DFT results

Calculations on ScBiSbInO₆ [R3] (at 2 GPa) with HSE06 yield a computed bandgap of 4.1 eV.
With optB88-vdW, we obtain for TiWNiAl [F-43m] a c44 of 51.92 GPa, a Poisson's ratio (Hill) of 0.386, a polycrystalline longitudinal elastic wave velocity vl of 4.947 km s⁻¹, a vt (polycrystal) of 2.130 km s⁻¹ and a θD from the mean sound velocity of 294.8 K.
With r²SCAN, we obtain for ZrNiGe₂ [P4/nmm] a calculated density of 7.581 g/cm^3, an avg. NN distance rNN of 2.560 Å, a unit-cell parameter a of 3.796 Å, a c-axis length of 8.975 Å and a mean distance between the nickel site and the 4 closest atoms of 2.364 Å.
Calculations on MoTiSe₄ [P6̄m2] with r2SCAN+rVV10 yield an average volume per atom of 21 A^3/atom.
Calculations on elpasolite (dipotassium sodium hexafluoroaluminate) with PBEsol yield an electron band mass of 0.53 mₑ.
With B1WC, we obtain for Ga₄AlP₄Sb [Imm2] (under biaxial strain of -1% in the (001) plane) a computed bandgap of 1.4 eV.
With AM05, we obtain for AgAlTe2 [P3m1] a c44 of 12.28 GPa, a Poisson's ratio (Hill) of 0.357, a polycrystalline longitudinal elastic wave velocity vl of 3.571 km s⁻¹, a vt (polycrystal) of 1.682 km s⁻¹ and a θD from the mean sound velocity of 189.6 K.
With BLYP+D3(BJ), we obtain for SrCaO4 [P2/c] a vt (polycrystal) of 3.211 km s⁻¹ and a θD from the mean sound velocity of 441.4 K.